Simulation summary

| Crystal | System | Method | Remark | Result |
|---|---|---|---|---|
| adsorbate-free Ag(111) surface | ordered monolayer of the carboxylic acid C9H18O2 (R-COOH → RCOO* + ½ H2, R = octyl), coverage 4.63 molecules nm⁻², 1 per surface cell | rev-vdW-DF2 | - | gauche defect count of the molecular tails 0 per cell; average number of bonds formed with the substrate 3 per molecule; average adsorbate–substrate bond length d(O–Ag) 2.35 angstrom |
| polar orthorhombic (Pca21) Hf0.5Zr0.5O2 with Ce on 25% of the cation sites | fully relaxed, one Hf12Zr12Ce8O64 SQS, lowest unconstrained polarization switching pathway found for 32 f.u. | HSE06 on r²SCAN+rVV10 geometries | not checked against measurements; the saddle is unconfirmed | ferroelectric switching barrier 11.6 meV per formula unit |
| bare Pd(111) slab | surface Pd atom (bonded to 9 Pd, and to O of the adsorbate; 0.1 Å above the adsorbate-free surface's top heavy atom) beside the adsorbed product of the step MoO2Cl2 → MoO2Cl* + Cl*, adsorption density 0.95 nm⁻² | r²SCAN on r²SCAN+rVV10 geometries | the product may have lower forms | initial-state Bader charge of Pd (no core hole) 0.08 e; q_Bader(Pd) with the core hole (hole charge included) 0.24 e |
| amorphous InGaZnO_x (In/Ga/Zn molar ratio 2/2/1) | In atom (bonded to 5 O at 2.05 to 2.25 Å), pristine, quenched model 8 | LAK on r²SCAN geometries | such values missed their lab check, which had only other elements; a learned potential made the glass; the sign means little, as η is near 1 | indium-115 quadrupolar coupling C_Q 213 MHz |